Simulation summary

r2SCAN+rVV10 run on cubic TiN (100)/tetragonal ZnGa2Te4 (100) (remark: this method failed a lab check: work of separation) finished: work of separation W_sep = 0.571 J m-2
r2SCAN+rVV10 run on cubic BaS (100)/cubic BaSe (100), lattice match 2 finished: work of separation W_sep = 0.355 J m-2, shortest distance across the interface = 3.30 angstrom, interface dipole barrier = -0.107 eV
r2SCAN+rVV10 run on bcc Ta (111)/orthorhombic V2MoO8 (010) (remark: this method failed a lab check: work of separation) finished: work of separation W_sep = 4.14 J m-2
r2SCAN+rVV10 run on tetragonal Cu2HgSiTe4 (110)/cubic Cs2SnCl6 (110) finished: work of separation W_sep = 0.189 J m-2, shortest distance across the interface = 2.26 angstrom, interface dipole barrier = 0.474 eV
r2SCAN+rVV10 run on orthorhombic Ba5Sb4 (001)/tetragonal GeO2 (100) finished: work of separation W_sep = 0.791 J m-2, shortest distance across the interface = 2.75 angstrom, interface dipole barrier = -2.99 eV
r2SCAN+rVV10 with HSE06 band edges run on tetragonal CuGaSe2 (110) covered by cubic SrF2 (110) finished: VBM of SrF2 relative to CuGaSe2 = -5.09 eV, CBM of SrF2 relative to CuGaSe2 = 2.62 eV
DFT-r2SCAN run on MnNi7 [Fm-3m] finished: cell volume per atom = 10.8 Å3/atom
DFT-r2SCAN run on Gd3Si5/BeTe (001) interface finished: specific interface energy γ_i = -0.555 J m-2
r2SCAN+rVV10 with HSE06 band edges run on β′-NbRu (101) on top of orthorhombic BaSi2O5 (100) (remark: this method failed a lab check: a barrier's change between two metals on one substrate) finished: electron barrier height = 1.06 eV, hole barrier height = 5.62 eV
r2SCAN+rVV10 run on tetragonal Ta2B (211)/orthorhombic TiSi (001) finished: work of separation W_sep = 3.95 J m-2, shortest distance across the interface = 2.13 angstrom, ΔΦ (Ta2B relative to TiSi) = 0.619 eV
r2SCAN+rVV10 run on monoclinic HfTe3 (001)/cubic Mo3Si (110) finished: work of separation W_sep = 2.75 J m-2, shortest distance across the interface = 2.66 angstrom, ΔΦ (HfTe3 relative to Mo3Si) = 1.17 eV
DFT-r2SCAN run on LuNiSn [Pnma] finished: formation energy = -0.66 eV/atom
r2SCAN+rVV10 with HSE06 band edges run on tetragonal Mn2Au (110) on top of cubic InP (111)B (remark: this method failed a lab check: a barrier's change between two metals on one substrate) finished: electron barrier height = 0.383 eV, hole barrier height = 0.999 eV
r2SCAN+rVV10 with HSE06 band edges run on pyrite-type PdAs2 (100) on top of cubic AlP (100) (remark: this method failed a lab check: a barrier's change between two metals on one substrate) finished: electron barrier height = 1.24 eV, hole barrier height = 1.02 eV
r2SCAN+rVV10 with HSE06 band edges run on I4/mmm SnF4(001) on R-3m Ba3Nb2O8(01-12) finished: VBM of SnF4 relative to Ba3Nb2O8 = -3.75 eV, CBM of SnF4 relative to Ba3Nb2O8 = -4.40 eV
r2SCAN+rVV10 run on I4/mmm Ba2SnO4(001) on F-43m AlAs(110) finished: work of separation W_sep = 0.712 J m-2, shortest distance across the interface = 1.73 angstrom, interface dipole barrier = -2.96 eV
DFT-r2SCAN run on Sn on amorphous Al2O3 (remark: a learned potential made the glass; this method failed a lab check: effective work function on HfO₂) finished: eWF = 4.24 eV
r2SCAN+rVV10 with HSE06 band edges run on Ag (111) on top of polar orthorhombic hafnia-type HfO2 (110) finished: electron barrier height = 2.95 eV
r2SCAN+rVV10 run on rhombohedral KNdS2 (0001)/cubic GaAs (111)B, lattice match 2 finished: work of separation W_sep = 0.735 J m-2, shortest distance across the interface = 2.37 angstrom, interface dipole barrier = -3.85 eV
r2SCAN+rVV10 with HSE06 band edges run on β-TeO3 (0001) covered by trigonal ZrS2 (0001) finished: VBM of ZrS2 relative to TeO3 = 2.02 eV, CBM of ZrS2 relative to TeO3 = 0.542 eV
r2SCAN+rVV10 run on cubic SrF2 (111)/trigonal CaMg2Sb2 (0001) finished: work of separation W_sep = 0.604 J m-2, shortest distance across the interface = 1.98 angstrom, interface dipole barrier = -0.408 eV
r2SCAN+rVV10 with HSE06 band edges run on F-43m GaSb(110) on I41/amd TiO2(101) finished: VBM of GaSb relative to TiO2 = 2.92 eV, CBM of GaSb relative to TiO2 = -0.0536 eV
r2SCAN+rVV10 run on orthorhombic Zr3AlN (010)/bcc W (100), lattice match 4 finished: work of separation W_sep = 4.37 J m-2, shortest distance across the interface = 2.72 angstrom, ΔΦ (Zr3AlN relative to W) = -0.452 eV
DFT-r2SCAN run on Na in Cu finished: concentration derivative of the stacking fault energy = -2.79 mJ/m² per at.%, stacking fault energy of the pure metal = 51.1 mJ/m², ΔV per solute atom = 7.10 Å^3
r2SCAN+rVV10 run on triclinic In(SeO3)(OH) [P-1, no. 2] finished: formation energy = -1.31 eV/atom
r2SCAN+rVV10 run on bcc Na (110)/rhombohedral SrSn2As2 (0001) finished: work of separation W_sep = 0.494 J m-2, shortest distance across the interface = 3.15 angstrom, ΔΦ (Na relative to SrSn2As2) = -0.875 eV
r2SCAN+rVV10 run on L12 ScRh3 (100)/tetragonal CuBSe2 (101) finished: shortest distance across the interface = 1.98 angstrom, interface dipole barrier = -0.0501 eV
r2SCAN+rVV10 run on La (111) on top of CaO (001) (remark: this method failed a lab check: a work of adhesion's change between two substrates) finished: work of separation W_sep = 0.870 J m-2, W_adh (upper limit 2 × metal surface energy) = 0.875 J m-2, contact angle θ = 88.5 deg
r2SCAN+rVV10 run on cubic Sr3MgO [Pm-3m, no. 221] finished: B_0 = 35 GPa
r2SCAN+rVV10 with HSE06 band edges run on fcc Ag (100) on top of perovskite CaSnO3 (010) (remark: this method failed a lab check: a barrier's change between two metals on one substrate) finished: electron barrier height = 1.21 eV, hole barrier height = 3.00 eV
r2SCAN+rVV10 with HSE06 band edges run on cubic TaC (100) on top of monoclinic BiScO3 (010) (remark: this method failed a lab check: a barrier's change between two metals on one substrate) finished: electron barrier height = 0.502 eV, hole barrier height = 3.08 eV
r2SCAN+rVV10 with HSE06 band edges run on cubic TiC (100) on top of tetragonal AuI (001) (remark: this method failed a lab check: a barrier's change between two metals on one substrate) finished: electron barrier height = 1.42 eV, hole barrier height = 0.683 eV